According to PBE+D3(BJ), Ti2Cl3I3 (space group Amm2) (under uniaxial strain of +1% in the [100] direction) has a maximum atom-resolved spin moment of 0.136 μB, an E_strained − E_unstrained of 0.258 meV atom⁻¹ and a uniaxial stress (tension positive) of 0.558 GPa.
At the PBE+U level, CsKMnF5 (space group C2/m) shows a maximum atom-resolved spin moment of 3.840 μB.
At the rSCAN level, CaZnFe4O8 (space group R3m) shows a maximum atom-resolved spin moment of 4.020 μB.
At the LDA+U level, La2FeGaO6 (space group R-3) (on the lattice of La2FeAlO6) shows a maximum atom-resolved spin moment of 4.315 μB.